LAK ΔSCF on r²SCAN geometries gives an In atom (with a share of the trapped electrons; neighbours O at 2.16, 2.22, 2.23 and 2.26 Å; nearest metal Zn at 2.95 Å; 2.74 Å from the defect) at interstitial H (charge -1; as a hydroxyl; nearest metals In at 2.6 Å, In at 2.7 Å, In at 2.9 Å, Ga at 3.1 Å and In at 3.3 Å) in amorphous InGaZnO4 with a low mass density of 5.53 g cm⁻³ (remark: not checked against measurements; a learned potential made the glass; metals trap two of the electrons, and in HSE06 such forms are almost never as stable as charge +1; without the cell's charged background, about 0.2 eV higher per unit of positive charge) a XPS chemical shift ΔE_b of the In 3d level relative to its mean in the defect-free film of -0.35 eV.